Computed values

Q: What does r²SCAN+rVV10 give for a surface W atom (bonded to 5 O; 2.4 Å below the surface's top heavy atom; one of 4 alike) of bare monoclinic-phase WO3 (001) substrate?
A: The minimum W–O bond length is 1.73 Å and the largest bonded W–O distance is 1.91 Å.